DFT results

Mo$_{3}$N$_{2}$ (R$\bar{3}$c)
functional: DFT-r2SCAN
occupation n_4d per Mo atom: 4.8
centroid of the occupied Mo 4d PDOS (E$_{F}$ = 0): -3.59 eV
occupation n_2p per N atom: 4.0
centroid of the occupied N 2p PDOS (E$_{F}$ = 0): -6.94 eV

Na$_{3}$Mn(BO$_{3}$)(PO$_{4}$) (P2$_{1}$/m)
functional: r2SCAN+U
manganese electric field gradient (V$_{zz}$): 3.17 ×10²¹ V/m²
(V$_{xx}$ − V$_{yy}$)/V$_{zz}$ at the Mn site: 0.76
absolute value of eQV_zz/h at the manganese nucleus: 25.3 MHz
position of the highest-frequency peak in the manganese NQR spectrum: 6.95 MHz
boron electric field gradient (V$_{zz}$): 2.59 ×10²¹ V/m²
(V$_{xx}$ − V$_{yy}$)/V$_{zz}$ at the B site: 0.40

C$_{2}$H$_{14}$CuF$_{8}$N$_{2}$O$_{4}$V$_{2}$ (P$\bar{1}$)
functional: r2SCAN+U+rVV10
nitrogen electric field gradient (V$_{zz}$): 2.43 ×10²¹ V/m²
(V$_{xx}$ − V$_{yy}$)/V$_{zz}$ at the N site: 0.18
absolute value of eQV_zz/h at the nitrogen nucleus: 1.20 MHz
position of the highest-frequency peak in the nitrogen NQR spectrum: 0.955 MHz
copper electric field gradient (V$_{zz}$): -19.6 ×10²¹ V/m²
(V$_{xx}$ − V$_{yy}$)/V$_{zz}$ at the Cu site: 0.26

Ca$_{3}$ZrRh$_{4}$ (P4/mmm)
functional: DFT-r2SCAN
ρλ figure of merit along the worst transport axis: 15.4 ×10⁻¹⁶ Ω m²

MnPt$_{2}$Zn$_{6}$ (C2/m)
functional: DFT-r2SCAN
nearest-neighbour Zn–Zn distance: 2.60 Å
shortest Pt–Zn bond length: 2.66 Å
shortest Mn–Pt bond length: 2.69 Å

SrMg2Si (P4/nmm)
functional: DFT-r2SCAN
shortest Mg–Si bond length: 2.77 Å
shortest Sr–Si bond length: 3.30 Å

FrNa$_{2}$NbO$_{4}$ (I$\bar{4}$2m)
functional: DFT-r2SCAN
energy above the ground-state hull: 58 meV atom⁻¹
D$_{calc}$: 4.78 g/cm3
spin-orbit-corrected formation energy per atom: -2.338 eV per atom

Ba$_{2}$H$_{2}$Se (P$\bar{3}$m1)
functional: r2SCAN+rVV10
cell volume per atom: 27.0 Å^3/atom

C$_{9}$H$_{10}$ClN$_{3}$O$_{5}$Ru (P$\bar{1}$)
functional: r2SCAN+rVV10
absolute value of eQV_zz/h at the chlorine nucleus: 27.7 MHz
position of the highest-frequency peak in the chlorine NQR spectrum: 13.8 MHz

Y$_{5}$RuSn$_{2}$ (Pnma)
functional: DFT-r2SCAN
shortest Y–Ru bond length: 2.75 Å
shortest Y–Sn bond length: 3.13 Å

Rb2MoO4 (Pnma)
functional: DFT-r2SCAN
ΔH$_{f}$: -2.27 eV per atom
observed: Rb2MoO4 (C2/m): formation enthalpy -1493.7 kJ/mol

Ra$_{3}$Nb$_{2}$O$_{2}$(PO$_{4}$)$_{4}$ (P$\bar{1}$)
functional: DFT-r2SCAN
energy above the ground-state hull: 0.0 meV atom⁻¹
atomisation energy per atom: 5.94 eV per atom
D$_{calc}$: 4.99 g/cm3
spin-orbit-corrected formation energy per atom: -2.901 eV per atom